When a Hf3MnIr2(110) slab [P4/mmm, #123] (9.2 Å film) is calculated with HSE, the work function is 4.08 eV.
When a CuPSe(001) slab [Pnma, #62] (5.4 Å film) is calculated with HISS (remark: doubtful), the density of states within about 0.2 eV of the Fermi level is 0.280 states/eV per atom.
We ran WC on a Ca5LaN4(010) slab [C2/m, #12] (3.6 Å film) and found that its calculated band gap is 0.00 eV.
We ran AM05 on neutral antisite Al on the Au sublattice (Al_Au) in Zr3Au2Al [I41/amd, #141] (48-atom cell, from the pure elements) (remark: doubtful: it includes the strain energy of another functional's geometry) and found that its defect formation energy is 0.02 eV.